First-principles data

| compound | symmetry | case | functional | remark | result |
|---|---|---|---|---|---|
| monoclinic MgAg₂Al₂ | C2/m | (001) in-plane biaxial strain of +3.6%, no out-of-plane cell relaxation | LDA | - | electronic density of states near the Fermi level (within about 0.2 eV) 0.259 states/eV per atom; avg. in-plane stress (+ = tension) 7.481 GPa |
| YIrCoSi2 | I-4m2 | - | LAK | - | electronic density of states near the Fermi level (within about 0.2 eV) 0.335 states/eV per atom |
| trigonal BaLaAu₂Sn₂ | P3̄m1 | - | LDA | - | electronic density of states near the Fermi level (within about 0.2 eV) 0.607 states/eV per atom |
| monoclinic Ag₃Al₅ | P2/m | - | PBEsol | - | electronic density of states near the Fermi level (within about 0.2 eV) 0.309 states/eV per atom; Voigt–Reuss–Hill shear modulus 38.66 GPa; VRH Young's modulus 102.5 GPa; ν (Hill average) 0.325; longitudinal wave velocity of the polycrystalline aggregate 5.053 km/s; S-wave velocity of the polycrystalline material 2.572 km/s |
| monoclinic Nb₆Cr | C2/m | uniaxial strain ε = +1% along [100] | vdW-DF-cx | - | electronic density of states near the Fermi level (within about 0.2 eV) 1.285 states/eV per atom; energy difference ΔE with respect to the unstrained lattice 0.559 meV/atom; uniaxial tensile stress (negative in compression) 1.055 GPa |
| hexagonal HfTiSi | P6̄2m | - | HISS | - | electronic density of states near the Fermi level (within about 0.2 eV) 0.337 states/eV per atom |
| trigonal Y₃SeS₂ | P3̄m1 | - | PBEsol | - | electronic density of states near the Fermi level (within about 0.2 eV) 0.469 states/eV per atom; Voigt–Reuss–Hill shear modulus 43.95 GPa; VRH Young's modulus 114.5 GPa; elastic constant C11 154.7 GPa; elastic constant C12 52.37 GPa; elastic constant C13 82.94 GPa |
| orthorhombic La₂ZrScGe₂ | Immm | pressure: 8 GPa | optB88-vdW | - | electronic density of states near the Fermi level (within about 0.2 eV) 1.243 states/eV per atom |
| tetragonal TaNb₂Rh₃ | P4/mmm | - | vdW-DF-cx | - | electronic density of states near the Fermi level (within about 0.2 eV) 0.796 states/eV per atom |
| rhombohedral CoMoF₆ | R3̄ | - | PBEsol | not the ground state; doubtful | electronic density of states near the Fermi level (within about 0.2 eV) 1.361 states/eV per atom; DOS spin polarization near EF 34.88 % |
| Fe2P-type CoNiP | - | - | PBEsol | - | electronic density of states near the Fermi level (within about 0.2 eV) 0.674 states/eV per atom |
| TaO | R-3m | - | HSE06 | - | electronic density of states near the Fermi level (within about 0.2 eV) 0.363 states/eV per atom; average vF 9.125 10⁵ m/s |
| tetragonal Ti₂V₂Au | I4/mmm | - | PBEsol | - | electronic density of states near the Fermi level (within about 0.2 eV) 1.021 states/eV per atom; Voigt–Reuss–Hill shear modulus 46.40 GPa; VRH Young's modulus 127.3 GPa; elastic constant C11 246.7 GPa; elastic constant C12 112.7 GPa; elastic constant C13 144.0 GPa |
| NbGe2 | P6222 | - | HSE06 | doubtful: the average over energy may be far from the value at the Fermi level itself, and can even change the other way | electronic density of states near the Fermi level (within about 0.2 eV) 0.330 states/eV per atom |
| tetragonal ZrCoNiSi₂ | I4̄m2 | - | HISS | - | electronic density of states near the Fermi level (within about 0.2 eV) 0.225 states/eV per atom; DOS spin polarization near EF 15.95 %; maximum atom-resolved spin moment 1.612 μ_B |
| tetragonal SrCa₂Al | P4mm | - | LDA | - | electronic density of states near the Fermi level (within about 0.2 eV) 0.853 states/eV per atom; average vF 3.167 10⁵ m/s |
| tetragonal Au₃AgZn₂ | P4/mmm | with the lattice vectors of Au₃AgCu₂ | HSE06 | - | electronic density of states near the Fermi level (within about 0.2 eV) 0.252 states/eV per atom |
| monoclinic TiNb₄ | C2/m | - | WC | - | electronic density of states near the Fermi level (within about 0.2 eV) 1.508 states/eV per atom |
| tetragonal Si₂C | I4̄m2 | - | LDA | - | electronic density of states near the Fermi level (within about 0.2 eV) 0.166 states/eV per atom |
| tetragonal Zn₅InTe | P4/mmm | - | r²SCAN | - | electronic density of states near the Fermi level (within about 0.2 eV) 0.297 states/eV per atom |
| orthorhombic HfRhSi₂ | Pmn2₁ | with the lattice vectors of HfNiSi₂ | r2SCAN+rVV10 | - | electronic density of states near the Fermi level (within about 0.2 eV) 0.329 states/eV per atom |
| trigonal Pt₃TeSSe₄ | P3m1 | +1% isotropic strain within the (0001) plane | HSEsol | - | electronic density of states near the Fermi level (within about 0.2 eV) 0.170 states/eV per atom |
| trigonal BaCaZn₂Sn₂ | P3̄m1 | - | r²SCAN | - | electronic density of states near the Fermi level (within about 0.2 eV) 0.147 states/eV per atom |
| hexagonal Mg₂TiZn₆ | P6/mmm | - | HSE06 | - | electronic density of states near the Fermi level (within about 0.2 eV) 0.459 states/eV per atom |